Simulation summary

[HSE] TiRhCu2 (I4/mmm) (remark: doubtful: differences from other cells or methods may come from unequal k-meshes, smearings or other settings): lowest optical phonon at the zone centre (negative if imaginary) = 152.1 cm⁻¹
[WC] tetragonal silver zinc vanadium oxide AgZnVO₄ (#82) (remark: doubtful): electron effective mass = 0.83 electron masses